Calculated properties

Within GGA-PBEsol, Cd substituting for Hg (site 2 of 2) in MgHg2Zn3Te6 (P3m1) (1 in 8) is found to have a substitutional energy of -0.49 eV. Within r2SCAN+SOC, substitutional P on the C site in tetragonal Nb₂HfCN₂ (#107) (substituted fraction x = 1/5) (remark: doubtful: it includes the strain energy of another functional's geometry) is found to have a substitutional energy of 1.66 eV.